Relaxed structures from a DFT study of interstitial Be at the Ga core of the 90° Shockley partial in GaAs (F-43m)

They can include metastable forms and reference structures, such as a clean host or a free molecule. Learned potentials proposed many of the starting structures, and made any amorphous part.

The defect in the dipole's cell (As288BeGa288, charge +1, net moment 1 μB), relaxed in r2SCAN:
577
Lattice="19.6274 -19.6999 0.0151 21.968 19.6999 -0.0305 0 0 16.0337" pbc="T T T"
As 20.427 -16.825 0.023
Ga 22.711 -15.991 0.025
As 15.678 -13.538 0.019
As 22.617 -13.538 0.015
Ga 17.994 -12.713 0.02
Ga 24.892 -12.676 0.011
As 10.983 -10.264 0.025
As 17.966 -10.25 0.01
As 24.869 -10.24 0.002
Ga 20.284 -9.435 0.008
As 20.32 -6.976 0.002
Ga 22.638 -6.154 -0.002
Ga 29.482 -6.226 0.01
Ga 8.599 -6.136 0.018
As 29.516 -3.788 -0.008
As 36.205 -3.759 0.008
As 8.508 -3.666 0.02
Ga 3.805 -2.87 0.021
Ga 1.1 0.417 0.033
Ga 7.826 0.464 0.048
As 35.44 2.814 0.014
As 7.625 2.919 -0.004
As 21.152 2.874 -0.011
As 14.408 3.066 -0.002
Ga 23.488 3.707 -0.014
Ga 37.744 3.7 0.003
Ga 16.702 3.787 0.002
As 30.606 6.095 0.026
As 16.729 6.213 0.004
As 23.592 6.162 -0.007
Ga 32.945 6.941 0.008
Ga 12.154 7.004 -0.014
Ga 19.026 7.012 -0.006
Ga 25.924 6.971 -0.002
As 12.138 9.426 -0.012
As 25.954 9.434 -0.003
As 19.031 9.454 0
Ga 14.436 10.227 0.023
Ga 21.33 10.273 -0.007
Ga 28.279 10.252 0.01
As 21.283 12.724 -0.008
As 28.249 12.721 -0.004
Ga 16.677 13.501 -0.002
Ga 23.585 13.543 -0.01
As 23.473 15.997 -0.016
Ga 18.834 16.81 -0.009
As 3.444 -0.418 0.09
Ga 13.874 0.702 0.119
Ga 30.599 3.605 0.072
As 14.399 12.66 0.061
Ga 31.802 -3.01 0.16
As 32.287 -0.66 0.562
Ga 11.459 0.619 1.532
Ga 12.174 -6.093 1.948
As 12.244 -3.603 1.872
As 28.747 -0.484 1.94
As 34.672 -0.52 1.91
Ga 24.328 0.42 1.923
As 16.979 -16.822 2.027
Ga 19.276 -15.987 2.029
As 19.168 -13.533 2.021
As 26.045 -13.494 2
Ga 14.47 -12.755 2.026
Ga 21.469 -12.713 2.019
As 14.467 -10.269 2.014
As 21.436 -10.259 2.01
As 28.312 -10.256 1.992
Ga 30.62 -9.493 2.003
Ga 9.817 -9.409 2.032
Ga 16.798 -9.436 2.016
Ga 23.735 -9.433 2.01
As 30.609 -7.072 2
As 16.839 -6.964 2.014
As 23.762 -6.984 2.003
As 9.823 -6.912 2.02
Ga 19.176 -6.153 2.007
Ga 26.068 -6.183 1.996
As 5.025 -3.672 2.031
As 19.302 -3.691 2.007
As 26.154 -3.729 1.99
Ga 21.642 -2.86 1.993
Ga 28.457 -2.94 1.994
Ga 35.103 -2.917 2.023
Ga 14.664 -2.802 1.958
As 15.091 -0.354 1.975
As 21.965 -0.412 1.973
Ga 17.436 0.436 1.98
Ga 39.278 0.422 1.992
As 4.237 2.874 2.011
As 17.731 2.883 2.005
As 24.644 2.867 1.979
As 10.973 2.985 1.964
Ga 34.172 3.547 2.026
Ga 20.042 3.709 1.998
Ga 27.021 3.659 1.987
Ga 6.478 3.775 1.993
Ga 13.248 3.843 1.986
As 27.095 6.131 1.995
As 34.105 6.058 2.005
As 20.137 6.163 1.999
As 13.278 6.254 2.01
Ga 29.444 6.93 2.036
Ga 8.702 7.018 1.964
Ga 15.589 7.004 2.01
Ga 22.449 6.991 1.998
As 15.585 9.434 2.022
As 22.478 9.448 1.999
As 29.464 9.421 2.014
Ga 17.876 10.259 2.005
Ga 24.794 10.27 2
As 17.83 12.702 2.004
As 24.763 12.732 1.998
Ga 20.116 13.532 1.998
Ga 27.08 13.564 2.004
As 20.003 15.98 1.989
Ga 22.281 16.816 1.987
As 21.968 19.272 1.995
Ga 32.888 -6.256 2.101
Ga 7.341 -2.799 2.063
Ga 4.641 0.428 2.073
As 31.719 2.743 2.115
As 32.857 -3.83 2.184
As 7.041 -0.338 2.2
Ga 31.02 0.357 2.356
As 11.793 -0.418 3.719
Ga 11.153 -2.821 3.922
Ga 27.631 0.396 3.898
Ga 35.826 0.4 3.89
As 20.438 -16.823 4.031
Ga 22.724 -15.991 4.035
As 15.685 -13.54 4.025
As 22.618 -13.542 4.023
Ga 18.001 -12.714 4.023
Ga 24.904 -12.713 4.022
As 10.982 -10.271 4.029
As 17.972 -10.254 4.016
As 24.865 -10.272 4.012
Ga 27.161 -9.477 4.002
Ga 13.305 -9.403 4.009
Ga 20.289 -9.438 4.014
As 20.324 -6.981 4.008
As 27.159 -7.047 4.002
As 13.324 -6.909 3.988
Ga 29.467 -6.327 4.001
Ga 22.638 -6.155 4.005
Ga 15.675 -6.104 4.007
Ga 8.665 -6.026 4.031
As 29.462 -3.917 3.982
As 22.752 -3.701 3.997
As 36.237 -3.748 4.021
As 15.767 -3.626 4.008
As 8.679 -3.51 4.036
Ga 3.782 -2.879 4.025
Ga 25.07 -2.885 3.992
Ga 18.154 -2.843 4.002
As 3.45 -0.423 4.024
As 18.471 -0.396 4.027
As 25.332 -0.432 3.968
As 38.183 -0.427 3.989
Ga 1.128 0.422 4.007
Ga 14.084 0.443 4.042
Ga 20.842 0.427 3.991
As 28.154 2.818 4.014
As 35.441 2.845 4.02
As 14.303 2.899 3.973
As 21.16 2.874 3.997
As 7.571 3.005 4.011
Ga 16.607 3.708 4.004
Ga 23.498 3.701 3.987
Ga 37.757 3.701 3.997
Ga 9.839 3.835 4.01
As 16.693 6.156 4.01
As 23.602 6.163 3.995
As 9.853 6.253 3.963
Ga 32.945 6.931 4.01
Ga 12.145 7.038 4.013
Ga 18.996 6.977 4.002
Ga 25.935 6.981 3.995
As 19.016 9.426 4.004
As 12.136 9.457 4.009
As 25.972 9.452 3.999
Ga 14.444 10.22 4.032
Ga 21.316 10.257 4.003
Ga 28.303 10.289 4.009
As 21.274 12.71 4.001
As 28.302 12.776 4.002
Ga 16.69 13.509 4.015
Ga 23.574 13.532 3.999
As 23.457 15.986 3.993
Ga 18.863 16.821 3.997
Ga 30.586 3.586 4.109
As 30.603 6.08 4.064
As 14.422 12.645 4.061
Ga 31.679 -3.038 4.195
Ga 8.062 0.618 4.293
As 31.173 -0.636 4.706
Ga 10.288 0.609 5.345
As 28.869 -0.623 5.738
As 34.829 -0.464 5.926
As 10.958 2.916 5.943
As 16.972 -16.823 6.037
Ga 19.276 -15.992 6.038
As 19.166 -13.536 6.031
As 26.046 -13.499 6.037
Ga 14.51 -12.708 6.025
Ga 21.47 -12.718 6.03
As 21.433 -10.263 6.022
As 28.314 -10.255 6.01
As 14.486 -10.238 6.011
Ga 30.614 -9.471 6.029
Ga 9.818 -9.408 6.031
Ga 16.812 -9.419 6.014
Ga 23.734 -9.441 6.016
As 16.847 -6.955 6.001
As 23.756 -6.993 6.011
As 30.608 -7.046 6.029
As 9.825 -6.913 6.031
Ga 26.065 -6.209 6.011
Ga 12.17 -6.071 6.01
Ga 19.181 -6.148 6.006
As 26.133 -3.762 6.002
As 4.994 -3.706 6.021
As 19.305 -3.691 5.995
As 12.225 -3.577 6.01
Ga 28.434 -3.024 5.967
Ga 21.643 -2.861 5.998
Ga 35.09 -2.926 6.012
Ga 7.293 -2.818 6.025
Ga 14.637 -2.786 6.043
As 21.955 -0.414 5.992
Ga 24.281 0.435 5.98
Ga 39.314 0.425 5.979
As 4.23 2.878 6.029
As 17.708 2.872 6.008
As 24.624 2.878 5.998
Ga 13.241 3.74 5.986
Ga 20.028 3.698 5.998
Ga 26.986 3.692 5.988
Ga 34.252 3.684 6.037
Ga 6.485 3.764 6.038
As 34.158 6.149 6.017
As 13.267 6.179 5.995
As 20.131 6.155 6.005
As 27.082 6.154 6.007
Ga 8.706 7.013 5.987
Ga 15.567 6.979 6.015
Ga 22.445 6.979 6
Ga 29.429 6.958 6.039
As 15.579 9.416 6.031
As 22.473 9.436 6.005
As 29.459 9.439 6.02
Ga 17.875 10.237 6.009
Ga 24.789 10.253 6.004
As 17.84 12.679 6.007
As 24.751 12.712 6.002
Ga 20.122 13.53 6.008
Ga 27.064 13.538 6.001
As 20.015 15.983 6.003
Ga 22.294 16.823 6.004
As 22.023 19.285 6
Ga 32.904 -6.272 6.078
As 32.873 -3.843 6.14
As 6.747 -0.404 6.091
Ga 4.466 0.417 6.064
Ga 17.336 0.429 6.053
As 31.922 2.813 6.131
As 14.942 -0.334 6.175
Ga 32.584 0.427 6.401
As 10.187 -0.407 7.633
Ga 10.805 -2.796 7.914
As 25.489 -0.423 7.916
Ga 27.889 0.41 7.861
Ga 35.933 0.38 7.906
As 20.438 -16.823 8.047
Ga 22.722 -15.99 8.044
As 15.681 -13.533 8.036
As 22.627 -13.535 8.036
Ga 17.998 -12.707 8.034
Ga 24.907 -12.676 8.029
As 10.981 -10.258 8.041
As 17.967 -10.244 8.025
As 24.881 -10.236 8.024
Ga 27.189 -9.451 8.022
Ga 13.313 -9.425 8.017
Ga 20.285 -9.43 8.023
As 20.319 -6.97 8.016
As 27.206 -7.002 8.019
As 13.353 -6.949 7.991
Ga 29.507 -6.199 8.027
Ga 8.59 -6.133 8.035
Ga 15.699 -6.141 8.012
Ga 22.638 -6.15 8.013
As 36.228 -3.786 8.006
As 8.497 -3.674 8.035
As 15.825 -3.681 8.001
As 22.757 -3.69 8.004
As 29.564 -3.745 8.012
Ga 3.806 -2.875 8.041
Ga 18.187 -2.865 8.007
Ga 25.081 -2.866 7.995
As 18.532 -0.421 8
As 38.238 -0.434 7.989
Ga 20.854 0.428 7.988
As 28.191 2.85 7.967
As 35.451 2.822 8.03
As 7.633 2.879 8.011
As 21.15 2.875 8.005
As 14.376 3.008 8.008
Ga 23.484 3.708 8.001
Ga 37.76 3.707 8.018
Ga 9.87 3.775 7.953
Ga 16.66 3.766 8.011
As 30.606 6.097 8.038
As 9.853 6.202 7.978
As 16.721 6.197 8.017
As 23.589 6.162 8.009
Ga 32.942 6.95 8.018
Ga 12.146 6.995 7.995
Ga 19.017 7.003 8.011
Ga 25.921 6.97 8.013
As 12.138 9.419 8.001
As 19.027 9.447 8.017
As 25.95 9.432 8.014
Ga 14.436 10.218 8.035
Ga 28.275 10.25 8.024
Ga 21.327 10.266 8.011
As 21.283 12.718 8.013
As 28.244 12.716 8.012
Ga 16.691 13.476 8.007
Ga 23.584 13.538 8.01
As 23.474 15.992 8.008
Ga 18.851 16.801 8.006
As 3.456 -0.422 8.105
Ga 1.123 0.419 8.066
Ga 7.904 0.403 8.066
Ga 30.6 3.608 8.079
As 14.406 12.652 8.072
Ga 31.878 -3.015 8.202
Ga 13.907 0.626 8.255
As 32.438 -0.627 8.697
Ga 11.664 0.59 9.273
As 34.71 -0.612 9.78
As 12.239 -3.579 9.863
As 28.769 -0.476 9.93
Ga 24.33 0.424 9.934
As 11.007 2.902 9.917
As 16.983 -16.818 10.045
Ga 19.282 -15.983 10.046
As 19.168 -13.53 10.036
As 26.053 -13.509 10.021
Ga 14.47 -12.751 10.039
Ga 21.47 -12.71 10.033
As 14.466 -10.265 10.029
As 21.436 -10.256 10.025
As 28.318 -10.29 10.023
Ga 30.617 -9.504 10.014
Ga 9.817 -9.401 10.048
Ga 16.798 -9.434 10.032
Ga 23.736 -9.429 10.025
As 30.604 -7.082 10.016
As 16.837 -6.963 10.03
As 23.765 -6.979 10.017
As 9.827 -6.905 10.034
Ga 19.174 -6.151 10.023
Ga 26.072 -6.177 10.013
Ga 12.175 -6.066 9.96
As 19.301 -3.69 10.021
As 26.161 -3.721 10.001
Ga 35.104 -3.029 10.026
Ga 21.641 -2.857 10.006
Ga 28.467 -2.933 10.009
Ga 14.682 -2.81 9.986
As 15.219 -0.397 10.044
As 21.972 -0.409 9.985
Ga 17.511 0.423 10.029
Ga 39.267 0.427 10.015
As 4.243 2.871 10.035
As 17.733 2.878 10.012
As 24.644 2.87 9.993
Ga 34.157 3.562 10.028
Ga 20.038 3.71 10.012
Ga 27.021 3.661 10.002
Ga 6.492 3.756 9.982
Ga 13.237 3.838 9.984
As 27.095 6.132 10.01
As 34.102 6.067 10.016
As 13.284 6.248 10.014
As 20.137 6.163 10.015
Ga 29.443 6.936 10.049
Ga 8.722 6.973 9.996
Ga 15.59 7.001 10.02
Ga 22.448 6.989 10.015
As 15.587 9.43 10.035
As 22.477 9.445 10.018
As 29.465 9.425 10.027
Ga 17.877 10.254 10.023
Ga 24.792 10.265 10.018
As 17.83 12.697 10.026
As 24.76 12.725 10.017
Ga 20.117 13.527 10.017
Ga 27.076 13.555 10.021
As 20.002 15.978 10.013
Ga 22.28 16.815 10.009
As 21.958 19.272 10.018
Ga 32.892 -6.301 10.119
As 5.019 -3.683 10.052
Ga 7.335 -2.822 10.08
Ga 4.625 0.422 10.089
As 31.708 2.764 10.134
As 32.853 -3.876 10.227
As 7.003 -0.365 10.19
Ga 31.025 0.381 10.409
As 11.796 -0.395 11.605
Ga 11.176 -2.785 11.921
Ga 27.647 0.392 11.906
Ga 35.679 0.402 11.948
Ga 9.877 3.714 11.934
As 20.437 -16.824 12.049
Ga 22.721 -15.989 12.049
As 15.674 -13.547 12.04
As 22.614 -13.541 12.039
Ga 17.993 -12.719 12.038
Ga 24.9 -12.715 12.029
As 10.983 -10.269 12.045
As 17.967 -10.258 12.032
As 24.863 -10.274 12.026
Ga 27.161 -9.485 12.017
Ga 13.304 -9.399 12.025
Ga 20.284 -9.44 12.029
As 27.156 -7.054 12.016
As 20.322 -6.982 12.022
As 13.325 -6.905 11.998
Ga 29.464 -6.335 12.019
Ga 22.635 -6.154 12.018
Ga 15.679 -6.113 12.033
Ga 8.67 -6.024 12.045
As 29.453 -3.924 11.998
As 22.752 -3.699 12.008
As 15.779 -3.641 12.034
As 8.693 -3.506 12.047
Ga 3.778 -2.884 12.043
Ga 25.069 -2.879 12.001
Ga 18.165 -2.848 12.024
As 3.432 -0.428 12.042
As 25.341 -0.427 11.977
As 38.07 -0.431 11.957
Ga 1.11 0.419 12.031
Ga 14.086 0.422 12.024
Ga 20.885 0.427 12.023
As 28.154 2.819 12.029
As 14.312 2.891 11.968
As 21.167 2.877 12.01
As 35.414 2.851 12.022
As 7.572 2.999 12.039
Ga 16.613 3.707 12.008
Ga 23.503 3.703 12.004
Ga 37.748 3.693 12.008
As 9.882 6.161 12.004
As 16.696 6.156 12.023
As 23.606 6.164 12.012
Ga 32.943 6.934 12.029
Ga 12.149 7.028 12.011
Ga 18.998 6.978 12.019
Ga 25.938 6.981 12.013
As 12.129 9.446 12.022
As 19.016 9.428 12.024
As 25.975 9.452 12.016
Ga 14.443 10.201 12.047
Ga 21.316 10.256 12.022
Ga 28.305 10.288 12.025
As 21.271 12.71 12.022
As 28.306 12.776 12.018
Ga 16.683 13.496 12.038
Ga 23.572 13.53 12.018
As 23.453 15.984 12.015
Ga 18.84 16.818 12.01
As 36.221 -3.757 12.06
As 18.534 -0.404 12.067
Ga 30.576 3.607 12.131
As 30.598 6.094 12.079
As 14.419 12.624 12.086
Ga 31.667 -3.048 12.224
Ga 7.904 0.603 12.279
As 31.14 -0.644 12.698
Ga 10.198 0.537 13.145
As 28.853 -0.637 13.759
As 16.955 -16.827 14.049
Ga 19.263 -15.998 14.05
As 19.156 -13.541 14.047
Ga 14.506 -12.712 14.044
Ga 21.46 -12.722 14.044
As 21.425 -10.267 14.037
As 28.313 -10.275 14.019
As 14.484 -10.241 14.026
Ga 30.611 -9.481 14.043
Ga 9.82 -9.411 14.05
Ga 16.812 -9.426 14.034
Ga 23.725 -9.444 14.028
As 30.598 -7.059 14.047
As 16.85 -6.963 14.024
As 23.748 -6.997 14.024
As 9.829 -6.913 14.046
Ga 19.184 -6.153 14.026
Ga 26.054 -6.211 14.021
Ga 12.175 -6.077 14.023
As 26.115 -3.765 14.012
As 4.996 -3.709 14.038
As 19.313 -3.696 14.017
As 12.235 -3.577 14.011
Ga 28.415 -3.039 13.984
Ga 21.651 -2.863 14.017
Ga 35.055 -2.92 14.049
Ga 7.302 -2.842 14.031
As 34.746 -0.464 13.997
As 21.979 -0.416 14.024
Ga 24.303 0.433 14.004
Ga 39.228 0.415 13.981
As 4.226 2.88 14.043
As 11.055 2.854 14.049
As 17.717 2.884 14.02
As 24.628 2.878 14.017
Ga 20.039 3.702 14.013
Ga 26.989 3.689 14.009
Ga 13.329 3.8 13.983
As 34.155 6.144 14.033
As 13.279 6.219 14.008
As 20.135 6.158 14.022
As 27.085 6.152 14.025
Ga 8.711 6.991 13.99
Ga 15.588 6.992 14.029
Ga 22.45 6.98 14.017
As 22.476 9.437 14.022
As 29.46 9.441 14.038
Ga 17.877 10.247 14.029
Ga 24.791 10.253 14.021
As 17.833 12.689 14.035
As 24.753 12.712 14.019
Ga 20.115 13.538 14.024
Ga 27.067 13.535 14.016
As 20 15.993 14.019
Ga 22.281 16.827 14.017
As 21.965 19.285 14.001
As 26.04 -13.491 14.05
Ga 32.893 -6.284 14.096
Ga 14.646 -2.794 14.061
As 6.715 -0.425 14.126
Ga 4.435 0.419 14.08
Ga 17.371 0.443 14.062
As 31.9 2.827 14.14
Ga 34.233 3.677 14.064
Ga 6.474 3.782 14.055
Ga 29.429 6.961 14.062
As 15.583 9.424 14.052
As 32.848 -3.861 14.164
As 14.971 -0.334 14.151
Ga 32.466 0.428 14.423
Be 11.694 1.001 15.22
As 10.125 -0.46 15.669
As 25.497 -0.428 15.943
Ga 27.897 0.404 15.892
Ga 27.174 -9.455 16.022
Ga 13.314 -9.431 16.035
As 13.355 -6.953 16.007
As 27.184 -7.015 16.027
Ga 15.701 -6.144 16.031
As 15.826 -3.68 16.022
As 22.758 -3.695 16.025
Ga 10.851 -2.873 15.952
Ga 18.191 -2.867 16.025
Ga 25.081 -2.869 16.016
As 18.525 -0.42 16.022
As 38.197 -0.432 16.014
Ga 20.855 0.427 16.011
Ga 35.868 0.354 16.017
As 28.192 2.845 15.989
Ga 9.866 3.798 16.004
As 9.856 6.218 15.994
